Compound & Symmetry & System & Theory & Remark & Result \\
\hline
FePdNi4 & C2/m & (110) surface, 9.6 Å film & HSE & doubtful: the cells may be in different spin or electronic states, so their differences needn't come from the stated change & magnetic moment 1.2 μB/atom \\
PtNi₃Al₆ & P3m1, trigonal & (11-20) facet, 8.1 Å film & HSE & doubtful: it includes the strain energy of another functional's geometry & specific surface energy 1.8 J/m² \\
Hf₃Co₂Cu & P4/mmm, tetragonal & - & GGA-PBEsol & - & electronic density of states near the Fermi level (within about 0.4 eV) 0.902 states/eV per atom \\
MgBeCd₂Te₄ & Cm, monoclinic & (010) facet, 11.0 Å film & MS1 & - & ionization potential (IP) 5.5 eV \\
MnPd14Au & P4/mmm & Cu substituting for Pd (site 3 of 5), 1 in 28 & HSE & doubtful & total spin moment per cell 18.29 μ_B \\
HfCu₂ & P6/mmm, hexagonal & (11-20) facet, 12.7 Å film & r2SCAN+rVV10 & - & specific surface energy 2.4 J/m² \\
D022 TaPd₃ & - & Nb replacing Ta, 1 in 9 & r²SCAN & - & energy of substitution 0.2 eV \\
double perovskite Ba₂EuSbO₆ & - & - & r²SCAN & - & electronic density of states near the Fermi level (within about 0.4 eV) 0.438 states/eV per atom; spin polarisation in the vicinity of the Fermi level 99.98 %; highest spin moment of any atom 6.065 μ_B \\
Cu₂Al₃ & P-3m1, trigonal & Sc replacing Al (6-fold site), 1 in 27 & GGA-PBEsol & doubtful & energy of substitution 0.1 eV \\
Rh & R-3m, rhombohedral & (0001) facet, 4.4 Å film & r2SCAN+SOC & - & electronic density of states near the Fermi level (within about 0.2 eV) 1.691 states/eV per atom \\
FrRhF6 & R-3 & (11-20) surface, 12.0 Å film & GGA-PBEsol & - & specific surface energy 0.1 J/m² \\
RhCu5Al6 & Cmmm & - & GGA-PBEsol & without LO-TO splitting & top zone-centre optical mode 366 1/cm \\